DFT results

Ir(C2H5)F5(ads) → IrF5(ads) + C2H5(ads) on mixed-terminated (Al/Ir) IrAl(110) by r²SCAN+rVV10//rev-vdW-DF2 (remark: this method puts whole depositions too far uphill) -> reaction energy relative to isolated adsorbed species, without coadsorbate interactions -0.99 eV
low-cristobalite SiO2(101) carrying 4.9 single silanol (≡Si–OH) sites per nm², etch step (*O)2HfF2 + H2O(g) → (*O)HfF2(OH) + *OH (H2O breaking the Hf-O back bond; once the site has reacted with 1 HF; Hf in place of the reacting Si atom; the site also has a dative bond to *OH), 1.63 nm² cell by rev-vdW-DF2//r²SCAN+rVV10 (remark: not checked against measurements; other bonds change too) -> reaction energy E_rxn of product formation at the best site located, referenced to infinitely separated reactants -0.27 eV
dissociation of adsorbed CH3NH into adsorbed CH3N and an adsorbed H atom on Si-terminated PtSi(011) (axes b < a < c) by optB88-vdW//rev-vdW-DF2 (remark: not checked against measurements; the surface itself rearranges) -> reaction energy relative to isolated adsorbed species, without coadsorbate interactions 0.61 eV
elementary step Mo(NH)Cl2* → Mo(NH)Cl* + Cl* on β-Mo2N(001) (Mo/N termination) by r²SCAN+rVV10//rev-vdW-DF2 (remark: this method puts whole depositions too far uphill) -> reaction energy relative to isolated adsorbed species, without coadsorbate interactions -0.34 eV
the reaction Ir(EtCp)* + O* → Ir* + cyclo[C(CH2CH3)(O)CHCHCHCH]* on Ir(111) by RPBE//rev-vdW-DF2 (remark: this method puts whole depositions too far uphill) -> reaction energy relative to isolated adsorbed species, without coadsorbate interactions 1.66 eV
elementary step cyclo[C(O)CH2CH2CHCHCH2CH2CH]* + O* -> cyclo[C(O)CH2CHCHCHCH2CH2CH]* + OH* on the Cu(111) surface by optB88-vdW//rev-vdW-DF2 (remark: not checked against measurements) -> reaction energy relative to isolated adsorbed species, without coadsorbate interactions -0.11 eV
surface reaction CH3OH_ads → CH3_ads + OH_ads over Ru(10-11) by r²SCAN+rVV10//rev-vdW-DF2 (remark: not checked against measurements) -> reaction energy relative to isolated adsorbed species, without coadsorbate interactions -1.57 eV
MoOF* → MoF* + O* on Mo(110) already carrying 7.1 × 10¹⁴ N adatoms/cm², 1.12 nm² cell by r²SCAN+rVV10//rev-vdW-DF2 (remark: this method puts whole depositions too far uphill; the layer rearranges into a higher form than its reference, and a lower one may exist) -> reaction energy relative to isolated adsorbed species, without coadsorbate interactions -0.59 eV
the reaction CH3NH* → CH3* + NH* on Hf/N-terminated HfN(100) by rev-vdW-DF2 (remark: not checked against measurements; the program warned about an electronic state) -> reaction energy relative to isolated adsorbed species, without coadsorbate interactions 0.01 eV
reaction Al(CH3CH(CH2)CH3)3Cl* + TiCl3* → Al(CH3CH(CH2)CH3)2Cl* + Ti(CH3CH(CH2)CH3)Cl3* on Al-terminated γ-TiAl(110) by RPBE//rev-vdW-DF2 (remark: this method puts whole depositions too far uphill; may include the slab's own magnetism) -> reaction energy relative to isolated adsorbed species, without coadsorbate interactions -0.24 eV
amorphous MoO3 with 4.1 OH per nm² (a model of molybdenum's native oxide), reaction [C2H5O]* + Hf(NMe2)4 → NMe2* + [C2H5O]Hf(NMe2)3 (Hf(NMe2)4 = tetrakis(dimethylamido)hafnium) at a full inhibitor layer of ethanol (bound by EtOH + OH* → C2H5O* + H2O; 3.4 per nm²), 1.46 nm² cell by r²SCAN+rVV10 (remark: not checked against measurements; one patch of a glass that a learned potential made) -> ΔE, separated reactants → adsorbed products -2.15 eV, energy of the separated products relative to the separated reactants -0.58 eV
surface reaction CH3N_ads → CH3_ads + N_ads on CoSi2(110), Co/Si termination by r²SCAN+rVV10//rev-vdW-DF2 (remark: not checked against measurements) -> reaction energy relative to isolated adsorbed species, without coadsorbate interactions 0.44 eV
non-crystalline Si3N4 with 4.3 surface NH2 and 4.3 surface NH per square nanometer, reaction [CHO2]* + MoO2Cl2 → Cl* + [CHO2]MoO2Cl at a full inhibitor layer of HCOOH (bound by HCOOH + NH2* → CHO2* + NH3; 4.3 per nm²), 1.16 nm² cell by optB88-vdW//r²SCAN+rVV10 (remark: not checked against measurements; its edge-sharing tetrahedra may be unusually reactive; one patch of a glass that a learned potential made; the slab has a lower form) -> energy of the separated products relative to the separated reactants 0.45 eV
hydroxylated ZrO2(-111) in the monoclinic phase, with 4.5 bridging OH/nm², reaction OH* + Hacac → acac* + H2O (Hacac = acetylacetone (enol)), 1.33 nm² cell by HSE06-D3(BJ)//r²SCAN+rVV10 (remark: not checked against measurements) -> ΔE, separated reactants → adsorbed products -1.60 eV, energy of the separated products relative to the separated reactants -0.56 eV, overall reaction energy, separated reactants to separated products (annealed surface) -0.72 eV, energy cost of desorbing the volatile by-product 1.05 eV
reaction Mo((CH3)3CN)2(N(CH3)2)2* → Mo((CH3)3CN)2(CH3NCH2)(N(CH3)2)* + H* on Si-terminated Mo3Si(110) by rev-vdW-DF2 (remark: this method puts whole depositions too far uphill) -> reaction energy relative to isolated adsorbed species, without coadsorbate interactions 0.30 eV
amorphous WO3 slab with a surface OH density of 4.1 per nm², modeling the native oxide on tungsten, reaction O-H* + HfCl4 → O-HfCl3* + HCl, 1.46 nm² cell by optB88-vdW//r²SCAN+rVV10 (remark: not checked against measurements; one patch of a glass that a learned potential made) -> ΔE, separated reactants → adsorbed products -1.01 eV, energy of the separated products relative to the separated reactants -0.75 eV, energy cost of desorbing the volatile by-product 0.26 eV
Rh(111) bearing 4.0 terrace Br per nm², etch step *RhBr2 + *Br → RhBr3(g) (the Rh is an adatom, and takes Br from the terrace), 0.99 nm² cell by r²SCAN+rVV10 (remark: not checked against measurements; r2SCAN+rVV10's magnetism here may be an artefact; the open-shell product is less sure) -> overall reaction energy to the desorbed products 5.40 eV, energy to desorb the gaseous product from its lowest-energy adsorbed form found 5.53 eV
a-MgSiO3, reaction Mg-O + HF → Mg-F + H-O of one molecule with one Mg-O bond, at one 2.03 Å bond picked for a low transition state, with the attacked Mg bonded to 5 O, and the leaving O to 1 Si and 2 Mg at angles of 132° and 134° to the bond by r²SCAN+rVV10 (remark: this method missed its lab check on reaction energies; a learned potential made the glass; other bonds change too; the search is unsure in glasses with a metal; the molecule falls apart with no barrier; the attacked bond doesn't fully break) -> overall reaction energy from the free gas molecule and guest-free glass to the product (negative if downhill) -1.42 eV
the reaction Ta(NH3)Cl* → Ta(NH3)* + Cl* on N-terminated ε-TaN(10-11) by rev-vdW-DF2 (remark: this method puts whole depositions too far uphill) -> reaction energy relative to isolated adsorbed species, without coadsorbate interactions 0.11 eV
cyclo[CH(SiCl2)CHCHCHCH](ads) → cyclo[CH(SiCl)CHCHCHCH](ads) + Cl(ads) over Si-terminated NbSi2 (10-12) by RPBE//rev-vdW-DF2 (remark: not checked against measurements) -> reaction energy relative to isolated adsorbed species, without coadsorbate interactions -0.43 eV
Ti(CH3)* decomposition to Ti(CH2)* + H* on the Si termination of C49-TiSi2(021) in the a < c < b cell setting by rev-vdW-DF2 (remark: this method puts whole depositions too far uphill) -> reaction energy relative to isolated adsorbed species, without coadsorbate interactions 0.10 eV
dimer-reconstructed Si(100)-(2×1) surface with each dimer atom capped by one H, etch step (*Ge)2(*SiH)SiH + F2(g) → (*Ge)(*SiH)SiHF + *GeF (F2 breaking the Si-Ge back bond; Ge in place of two of the site's Si neighbours), 1.18 nm² cell by r²SCAN+rVV10 (remark: not checked against measurements) -> reaction energy with the separated reactants as the zero of energy -6.27 eV